rev-vdW-DF2 run on CH3OH* → CH3O* + H* on Rh(111) precovered with 1.3 hfac nm⁻², 1.57 nm² cell, hfac: hexafluoroacetylacetonate (remark: this method missed its lab check on clean surfaces' barriers; the barrier may be too high, as the path starts above the reactants' lowest state; any barrier to entering the layer is left out) finished: transition-state energy referenced to the vapor-phase reactant = 0.12 eV
rev-vdW-DF2 run on reaction Ru(cymene)(chd)* → Ru(cyclo[CH2CHCHCHCHCH])(cymene)* + H* on Ru(0001) precovered with 5.0 O per nm², 1.59 nm² cell, chd: 1,3-cyclohexadiene, cymene: p-cymene (remark: this method missed its lab check on clean surfaces' barriers; any barrier to entering the layer is left out) finished: transition-state energy referenced to the vapor-phase reactant = -0.63 eV
RPBE//rev-vdW-DF2 run on elementary step (CH3)3CNH2* → CH3C(CH2)(CH3)NH2* + H* on Mo(110) precovered with 2.3 cyclopentadienyl groups per nm², 1.75 nm² cell (remark: any barrier to entering the layer is left out) finished: transition-state energy referenced to the vapor-phase reactant = 1.43 eV
r²SCAN+rVV10//rev-vdW-DF2 run on H abstraction from N2H4* forming NH2NH* and H* on Ir(111) functionalized with 3.1 acac per nm², 1.61 nm² cell, acac: acetylacetonate (remark: the same calculation in rev-vdW-DF2 missed its lab check on clean surfaces' barriers; the layer has a lower arrangement that the search missed; the barrier may be too high, as the path starts above the reactants' lowest state; the search may have missed a lower arrangement of the layer; any barrier to entering the layer is left out) finished: transition-state energy referenced to the vapor-phase reactant = -0.91 eV